Simulation summary

ZnAlON (Pca21) was studied in DFT (r2SCAN), where its V_zz at the N nucleus equals -1.24 ×10²¹ V/m², its EFG asymmetry parameter η at the N site equals 0.48, its magnitude of C_Q(N) equals 0.614 MHz and its N NQR frequency ν_NQR (highest line) equals 0.534 MHz.
Within DFT (r2SCAN), CuAu5 (P4/mmm) is found to have a reflectance at 450 nm of 47 %, a reflectance at 550 nm of 58 %, a reflectance at 633 nm of 77 % and a reflectance at 650 nm of 81 %.
Ca2Zn4SnGe3 (P-4m2, #115) was studied in DFT (r2SCAN), where its D_calc equals 5.59 g/cm3.
La2Ni4PdSi3 (P-4m2, #115) was studied in DFT (r2SCAN), where its per-atom electron population of the occupied Pd(4d) states equals 9.3, its palladium 4d band centre (filled states only, Fermi level at zero) equals -3.35 eV, its per-atom electron population of the occupied Si(3p) states equals 3.0 and its silicon 3p band centre (filled states only, Fermi level at zero) equals -3.25 eV.
CaNpO2(SeO3)2 (P-1, #2) was studied in DFT (r2SCAN), where its ΔE_f equals -2.1 eV atom⁻¹.
FePd8Au2 (C2/m, #12) was studied in DFT (r2SCAN), where its closest Fe–Pd contact distance equals 2.69 Å, its Pd–Pd nearest-neighbor distance equals 2.69 Å and its closest Pd–Au contact distance equals 2.78 Å.
Within DFT (r2SCAN), the 193Ir Mössbauer spectrum of ScIrPtGa (Pmmm) is found to have a chemical isomer shift of Ir relative to iridium metal of -0.01 mm/s.
Within DFT (r2SCAN), Cr3GaN (P-4m2, #115) is found to have a ρ × λ (worst axis) of 40.9 ×10⁻¹⁶ Ω m².
MnAlW2O8 (Pc, #7) was studied in hybrid DFT (HSE06), where its calculated minimum vertical gap between the valence and conduction bands equals 1.49 eV.
Within r2SCAN+rVV10, BeZrTe (Cmmm, #65) is found to have a per-atom electron population of the occupied Zr(4d) states of 3.0, a zirconium 4d band centre (filled states only, Fermi level at zero) of -2.25 eV, a per-atom electron population of the occupied Te(5s) states of 1.7, a tellurium 5s band centre (filled states only, Fermi level at zero) of -11.74 eV, a per-atom electron population of the occupied Te(5p) states of 4.2 and a tellurium 5p band centre (filled states only, Fermi level at zero) of -3.48 eV.
Rh5Zn2InB2 (P4/mbm, #127) was studied in DFT (r2SCAN), where its ΔE_f equals -0.4 eV atom⁻¹.
Within DFT (r2SCAN), the 151Eu Mössbauer spectrum of EuNi2Ga3 (Cmcm, #63) is found to have a chemical isomer shift of europium with respect to EuF3 of -8.8 mm/s, a signed quadrupole coupling constant (QCC) of Eu of -13.83 mm/s, a V_zz at the Eu nucleus of -11.0 ×10²¹ V/m² and an EFG asymmetry parameter η at the Eu site of 0.40.
Within hybrid DFT (HSE06), BaYb(CN2)Cl2 (Cm, #8) is found to have a calculated minimum vertical gap between the valence and conduction bands of 2.84 eV, a calculated E_gap with SO coupling of 2.17 eV and a calculated min. direct gap (incl. SOC) of 2.22 eV.
ammonium dithiocarbamate (Pca21, #29) was studied in r2SCAN+rVV10, where its ΔE_f equals -0.3 eV atom⁻¹.
Pd5Bi (C2/m, #12) was studied in DFT (r2SCAN), where its electronic density of states at the Fermi level N(E_F) equals 0.44 per eV per atom.
Np2Mo3Si4 (P21/c, #14) was studied in DFT (r2SCAN), where its volume per atom equals 17 A^3/atom.
Within r2SCAN+rVV10, Y6PdBi2 (P-62m, #189) is found to have a logarithmic derivative of the magnetic moment with respect to volume of 0.35 and a B of 63.1 GPa.
Cs4CdNi3F12 (R-3m, #166) was studied in r2SCAN+U, where its net spin moment equals 0.0 μB per atom.
Within r2SCAN+rVV10, Rb2CoMnS4 (Fddd) is found to have an electronic density of states at the Fermi level N(E_F) of 0.14 per eV per atom.
BaAu12Ga6 (R-3m, #166) was studied in DFT (r2SCAN), where its interband contribution to ε_2 at 3 eV equals 7.5 and its interband contribution to ε_2 at 5 eV equals 4.9.
Zr10MoBi5 (I422, #97) was studied in DFT (r2SCAN), where its Fermi-level DOS including spin-orbit effects equals 0.81 per eV per atom.
Al4Cr2O9 (P-3c1) was studied in r2SCAN+U, where its per-atom electron population of the occupied Al(3p) states equals 0.7, its VBM-referenced center of mass of the occupied Al 3p partial DOS equals -4.71 eV, its per-atom electron population of the occupied Cr(3d) states equals 4.1, its VBM-referenced center of mass of the occupied Cr 3d partial DOS equals -1.98 eV, its per-atom electron population of the occupied O(2p) states equals 5.1 and its VBM-referenced center of mass of the occupied O 2p partial DOS equals -3.49 eV.
La4CBiSb (Cmcm, #63) was studied in r2SCAN+rVV10, where its elastic modulus c11 equals 92.2 GPa, its elastic modulus c12 equals 49.6 GPa, its elastic modulus c13 equals 22.6 GPa, its elastic modulus c22 equals 89.5 GPa, its elastic modulus c23 equals 48.7 GPa and its elastic modulus c33 equals 96.2 GPa.
Within r2SCAN+U+rVV10, K3TlFe2Cl9 (Cm, #8) is found to have a total spin moment (SOC included) of 1.00 μB per formula unit.
Within DFT (r2SCAN), Y4CSe (P2/m) is found to have a ΔE_f of -0.9 eV atom⁻¹.
Cs2Pu3Se6 (C2/m, #12) was studied in r2SCAN+rVV10, where its ΔE_f equals -1.8 eV atom⁻¹.
SrCr3(P2O7)2 (P21/c) was studied in r2SCAN+U, where its closest P–O contact distance equals 1.51 Å, its closest Cr–O contact distance equals 2.04 Å and its closest Sr–O contact distance equals 2.58 Å.
ZnMn2Se4 (Fd-3m) was studied in hybrid DFT (HSE06), where its calculated band gap E_g equals 0.0 eV.
lithium vanadyl arsenate (Pnma, #62) was studied in r2SCAN+U shifted to the HSE06 gap, where its optical absorption edge at 1 μm⁻¹ (direct transitions only) equals 3.70 eV, its calculated energy difference ΔE (absorption onset minus band gap) equals 0.23 eV, its optical absorption edge at 10 μm⁻¹ (direct transitions only) equals 5.50 eV, its α_dir(589 nm) equals 0.00 per μm and its ideal solar conversion efficiency of a 0.5 micron thick PV cell without phonon-assisted absorption equals 0.5 %.
Within r2SCAN+U+rVV10, RbCuMnBr6 (C2, #5) is found to have a calculated band gap E_g of 0.6 eV.
Within r2SCAN+rVV10, C3H10Cl2N2O4 (P-1, #2) is found to have an elastic modulus c44 of 5.9 GPa, an elastic modulus c55 of 9.5 GPa, an elastic modulus c66 of 14.1 GPa, an elastic modulus c14 of -0.1 GPa, an elastic modulus c15 of -3.4 GPa and an elastic modulus c16 of 0.5 GPa.
Cm3AsS2 (Immm, #71) was studied in DFT (r2SCAN), where its magnitude of the Cm spin magnetic moment with spin-orbit coupling equals 6.55 Bohr magnetons.